Simulation summary

orthorhombic GeSi₃W₂ in Amm2, (010) facet, 6.9 Å thick film; GGA-PBEsol; average nearest-neighbor distance 2.534 Å; geometric slab thickness excluding atomic radii 5.049 Å; minimum distance between any two atoms 2.467 Å
2H-Ag, (101̄0) facet, 4.9 Å thick film; GGA-PBE (remark: doubtful); near-Fermi-level density of states (DOS, window half-width ≈ 0.2 eV) 0.256 states/eV per atom
orthorhombic GdO₃Sc in Pnma, (100) facet, 11.5 Å thick film; GGA-PBE; IP 5.8 eV
monoclinic Cl₄MgZn in Pc; LDA; formation energy per atom -1.7 eV/atom